We ran HSE06@PBE on GaAlN2 (space group P3m1) and found that its calculated minimum direct band gap is 4.198 eV.
When WO2Cl2 (space group Pmc21) is calculated with rev-vdW-DF2 (remark: doubtful), the average distance between W and its 2 nearest neighbours is 1.792 angstrom.
When FeCoB2 (space group Pmn21) is calculated with GGA-PBE, the mean density of states in a window of roughly ±0.2 eV centred on E_F is 0.584 states/eV per atom, the spin polarisation near the Fermi level is -69.10 % and the maximum local spin moment is 1.259 μ_B.
We ran MACE-MPA-0 (machine-learned potential) on Pb substituting for In in a sheet of InGaSSe (1 in 9) and found that its substitution energy is 0.8 eV.
We ran SevenNet-l3i5 (machine-learned potential) on Cu-site Ag in CuIrAl (space group Pmmm) (site fraction 1/8) and found that its substitution energy is 0.3 eV.
When As substituting for Se (site 3 of 4) in a sheet of Ta3CrSe8 (1 in 24) is calculated with r2SCAN meta-GGA (remark: doubtful: it includes the strain energy of another functional's geometry), the substitution energy is 1.1 eV.
We ran WC on the zinc-blende GaAs (110) surface (16.1 Å thick film) and found that its surface energy is 0.7 J/m^2. Experiment gives the (110) surface of GaAs (F-43m) a surface energy of 0.86 J/m² (zinc-blende, (110) face).
When Pt2GeSi (space group Pmn21) is calculated with PET-OMat-S (machine-learned potential), the volume per atom is 16 Å3/atom.